DFT results

| Formula | Symmetry | Case | Theory | Result |
|---|---|---|---|---|
| r-BN | R3m | -1% uniaxial strain along [11-20] | GFN1-xTB (tight binding) | total energy per atom referenced to zero strain 2.267 meV/atom; σ (uniaxial, tension positive) -7.865 GPa |
| HfSn₂O₆ | P3̄1m | +2.4% uniaxial deformation along [0001], cell otherwise fixed | DFT-LDA | total energy per atom referenced to zero strain 4.734 meV/atom; σ (uniaxial, tension positive) 5.239 GPa |
| BaScSiF | P4/nmm | +0.75% biaxial strain in the (100) plane | DFT (PBEsol) | total energy per atom referenced to zero strain 0.715 meV/atom; average in-plane stress (σ_xx + σ_yy)/2 (tensile > 0) 0.625 GPa |
| ordered Ge₀.₂₅Si₀.₇₅ | Cmcm | biaxially strained by -2.25% in the (001) plane | DFT-LDA | total energy per atom referenced to zero strain 13.35 meV/atom; average in-plane stress (σ_xx + σ_yy)/2 (tensile > 0) -4.639 GPa |
| beta-GaSe | P63/mmc | +1% biaxial strain in the (10-10) plane | rVV10 | total energy per atom referenced to zero strain 1.036 meV/atom; average in-plane stress (σ_xx + σ_yy)/2 (tensile > 0) 0.624 GPa |
| Al5As2P3 | R3m | +0.75% biaxial strain in the (0001) plane | DFT (PBEsol) | total energy per atom referenced to zero strain 1.298 meV/atom; average in-plane stress (σ_xx + σ_yy)/2 (tensile > 0) 1.285 GPa |
| vacancy-ordered layered perovskite Cs₃Bi₂Br₉ | - | biaxially strained by -1.5% in the (0001) plane | PET-OMat-S (machine-learned potential) | total energy per atom referenced to zero strain 0.956 meV/atom; average in-plane stress (σ_xx + σ_yy)/2 (tensile > 0) -0.252 GPa |
| Zr₂N₂Te | P6₃/mmc | biaxially strained by -2% in the (0001) plane | PET-MAD-S 1.6 (machine-learned potential) | total energy per atom referenced to zero strain 12.53 meV/atom; average in-plane stress (σ_xx + σ_yy)/2 (tensile > 0) -6.217 GPa |
| La₆Sb₃Se₂S | C2/m | uniaxial [010] strain of +3% | CHGNet 0.3.0 (machine-learned potential) | total energy per atom referenced to zero strain 5.886 meV/atom; σ (uniaxial, tension positive) 1.837 GPa |
| ordered Ge₀.₁₂₅Si₀.₈₇₅ | I4̄2m | +3% equibiaxial strain in (001), other strain components zero | revTPSS | total energy per atom referenced to zero strain 17.72 meV/atom; average in-plane stress (σ_xx + σ_yy)/2 (tensile > 0) 5.728 GPa |
| alpha-MoTe₂ | - | biaxially strained by -1% in the (0001) plane | r2SCAN+rVV10 | total energy per atom referenced to zero strain 2.696 meV/atom; average in-plane stress (σ_xx + σ_yy)/2 (tensile > 0) -1.595 GPa |
| BaMgAsBr | P4/nmm | biaxially strained by +1% in the (110) plane | r2SCAN meta-GGA | total energy per atom referenced to zero strain 1.305 meV/atom; average in-plane stress (σ_xx + σ_yy)/2 (tensile > 0) 0.699 GPa |